We ran r²SCAN on In dissolved in cubic CoSi2 (Fm-3m, #225) (rich limits from the elemental reference phases or the onset of spontaneous vacancy formation, neglecting secondary compound phases) (remark: not checked against measurements) and found that its activation energy for interstitial diffusion at equilibrium under Co-rich conditions, referenced to the most stable site is 4.39 eV and its activation energy for interstitial diffusion at equilibrium under Si-rich conditions, referenced to the most stable site is 3.77 eV.